Calculated properties

PBEsol ΔSCF on r2SCAN+rVV10 geometries run on bare (010) face of beta-Ga2O3, surface Ga atom (bonded to 3 O, and to Cl of the adsorbate; level with the adsorbate-free surface's top heavy atom) beside reacted Cl2 (split into Cl (on O) and Cl (on Ga)), coverage 0.73 per nm² (remark: its lab check passed, but had no case like this; the surface is metastable, as it has a lower form; other products may be lower) finished: Ga 2p3/2 relative binding energy (substrate line set to zero) = 1.01 eV
RPBE//r2SCAN+rVV10 run on F-terminated Si(110) with one F per top-layer Si atom, etch step (*Si)SiF3 + Cl(g) → *Si• + SiClF3(g) (Cl• breaking the last Si-Si back bond; once the site has reacted with 2 F2), 1.25 nm² cell (remark: r2SCAN+rVV10 missed its lab check on barriers; a barrierless path may exist; semilocal DFT tends to lower or remove radicals' barriers) finished: activation energy from the adsorbed state = 0.33 eV, reverse activation barrier relative to the adsorbed products = 4.41 eV, overall energy barrier, desorption included (largest energy rise from any state to any later state) = 0.33 eV
RPBE run on interstitial hydrogen at the coincidence interface of NiAl(110) and wurtzite AlN(000-1) with N termination, one solute atom per 0.93 nm², matched at 8:11 surface cells, rotated by 12.4°, AlN strained by 3.7% and -2.7% (remark: the same calculation in r2SCAN missed its lab check; an idealized interface, with no sites tried inside the AlN; the conductor would break within itself first; includes a transfer of charge that parted faces wouldn't have) finished: change in Griffith work of interfacial separation per solute atom (Rice-Wang, negative if embrittling), solute on the AlN fracture surface = -2.38 eV
r2SCAN run on amorphous oxide with a metal composition of In:Ga:Zn = 2:3:1, O atom (bonded to 1 In, 2 Ga and 1 Zn; 3.13 Å from the defect) at an O vacancy holding one H (charge +1; as H on metal; the missing O was bonded to 1 In and 2 Ga; nearest metals Ga at 1.6 Å, In at 2.5 Å, Ga at 2.8 Å, Ga at 2.8 Å and In at 3.2 Å) (remark: not checked against measurements; a learned potential made the glass; includes a lasting rearrangement of the glass; without the cell's charged background, about 0.2 eV higher per unit of positive charge; with the core hole its sign may differ) finished: initial-state oxygen 1s core-electron binding energy minus its mean value in the film without defects = 1.09 eV, O 1s binding energy shift in the initial-state approximation, relative to the same atom without the defect = 0.09 eV
PBEsol on HSE06 geometries run on sinoite (Si2N2O), aluminum-aluminum pair (Al_{Si}–Al_{Si}), charge +1, spin 3/2, about C1 symmetry, nucleus: O with 2 Si at 1.61 to 1.65 Å, 4.16 Å from the atom with the most spin (remark: not a gapped ground state in this method) finished: ¹⁷O Fermi contact term = -2.24 MHz, electron–nuclear dipolar coupling constant T for ¹⁷O (A∥ = A_iso + 2T) = -1.83 MHz, ¹⁷O nuclear quadrupole coupling e²Qq/h = -4.58 MHz, integrated spin magnetization in the atom's Voronoi volume = 0.032 electrons
PBEsol run on NbN (No. 225), in compression along [110], other stresses relaxed (remark: not checked against measurements; in r2SCAN the structure is unstable, or nearly so, even before it's strained; earlier instabilities weren't tested) finished: ideal strength in compression (first peak of true stress vs. strain) = 17.3 GPa, engineering compressive strain at the ideal compressive strength = 6.5 %
r2SCAN-D4/SMD//B3LYP-D4 run on the aqueous cleavage of the Si-Si bond of Si(OH)3-SiH(SiH3)2 (a cluster model of silicon) by F⁻, 3 further explicit waters, etchant at 1 mol/L, associative path (remark: this method missed its lab check) finished: Gibbs free energy barrier at 25 °C (largest rise from the reactants or any preceding minimum) = 35.2 kJ/mol, log₁₀(k_TST/s⁻¹) per bond (25 °C, [etchant] = 1 M) = 6.6
PBEsol run on low-cristobalite SiO2(101) (single-silanol coverage: 4.9 nm⁻²), band of the Mo-O stretch of O bonded to Mo and Si (mixed with the Si-O stretch of O bonded to Mo and Si; one mode per cell) at the reacting site before the step O-MoCl4* + AlEt3 → O-MoEtCl3* + AlEt2Cl (earlier: MoCl5 binds at O-H and loses Cl as HCl), 1.6 nm² cell finished: avg. bond length (stretching bonds) = 1.792 Å